First-principles data

Q: What does PBEsol give for LaHgPO (P4/nmm) (remark: doubtful: the gap is so narrow that the bands may be inverted)?
A: The electron effective mass is 0.24 m_e.

Task: estimate the optB86b-vdW result for Cd1 Se2 Sn2 Te1 (P3m1, No. 156) (remark: doubtful: it includes the strain energy of another functional's geometry).
Answer: formation energy -0.42 eV/atom

Q: What does PET-MAD-S 1.6 (machine-learned potential) give for SrMoO3 (C2/m)?
A: The volume is 12.5 Å³/atom.

Q: What does AM05 give for Au1 Na1 Pb1 Se2 (P2/c, No. 13) (remark: doubtful: it includes the strain energy of another functional's geometry)?
A: The formation energy is -0.54 eV/atom.

Task: estimate the PBEsol+D3(BJ) result for C3 Ge1 Si4 (P-43m, No. 215) (remark: doubtful: the k-mesh, or the interpolation on it, may be too coarse).
Answer: density of states within about 0.2 eV of the Fermi level 0.152 states/eV per atom

Task: estimate the mBEEF result for Sn2OBr2 (C2/m).
Answer: calculated band gap 2.67 eV

Q: What does PBEsol give for Al2 Ga1 N4 Sc1 (P-42m, No. 111) (+1.5% (001) biaxial strain)?
A: The volume is 11.7 Å³/atom.

Task: estimate the r2SCAN0 result for Ca1 N4 Sr1 Zr2 (P4mm, No. 99).
Answer: calculated band gap 3.47 eV

Task: estimate the PET-OMat-S (machine-learned potential) result for Mg4PtAgGe2 (P-6m2).
Answer: elastic constant C44 28.66 GPa, Poisson's ratio (Hill average) 0.325, longitudinal speed of sound in a polycrystal 4.210 km/s, transverse speed of sound in a polycrystal 2.146 km/s and elastic Debye temperature 268.4 K

Q: What does AM05 give for ZrPdAg (I4mm)?
A: The formation energy is -0.47 eV/atom.

Q: What does HSE06 give for As1 Ba2 Ge2 P1 Rh4 (Amm2, No. 38)?
A: The bulk modulus is 81 GPa.

Task: estimate the PBEsol result for Ca1 N1 O2 Ta1 (P4mm, No. 99).
Answer: static dielectric constant 32.7

Q: What does HSE06 give for B1 Mg3 N3 (P6<sub>3</sub>/mmc, No. 194) (-1.5% (0001) biaxial strain)?
A: The lowest optical phonon at the zone centre (negative if imaginary) is 54.68 cm⁻¹.

Q: What does rVV10 give for Al1 Co1 H2 O4 (Cm, No. 8) (remark: doubtful: two programs disagree under rVV10)?
A: The hole mass (harmonic mean over directions) is 3.749 m_e.

Q: What does r2SCAN-L give for Ni3 Sn4 (C2/m, No. 12)?
A: The density of states within about 0.2 eV of the Fermi level is 0.419 states/eV per atom.

Task: estimate the MACE-MPA-0 (machine-learned potential) result for Cd4 S3 Se1 Te2 Zn2 (C2, No. 5).
Answer: bulk modulus 45 GPa

Task: estimate the MACE-MPA-0+D3(BJ) (machine-learned potential) result for Hg6 S1 Se5 (C2, No. 5).
Answer: volume 25.9 Å³/atom

Q: What does HISS give for Ir1 N2 Pt1 Sr2 (Pmmm, No. 47)?
A: The volume is 18.5 Å³/atom.

Q: What does r2SCAN give for η-Hf<sub>3</sub>N<sub>2</sub> (R-3m, No. 166) (remark: doubtful: two programs disagree under PBEsol)?
A: The formation energy is -1.61 eV/atom.

Q: What does SG4 give for Ca1 Ir2 Y1 (P4/mmm, No. 123)?
A: The lowest optical phonon at the zone centre (negative if imaginary) is 99.98 cm⁻¹.

Q: What does rev-vdW-DF2 give for Ir1 Se2 (P4<sub>2</sub>/mnm, No. 136) (remark: without LO-TO splitting)?
A: The highest zone-center phonon is 274 cm-1.

Task: estimate the PET-OMat-S (machine-learned potential) result for Ni3 Pt1 (R-3m, No. 166) (+1.5% shear, axes [1-100] and [0001]) (remark: without LO-TO splitting).
Answer: highest zone-center phonon 281 cm-1

Task: estimate the PET-OMat-S (machine-learned potential) result for AuSnBi (F-43m).
Answer: volume 27.9 Å³/atom

Q: What does PBEsol give for Ag5 Ti3 (Amm2, No. 38)?
A: The volume is 16.5 Å³/atom.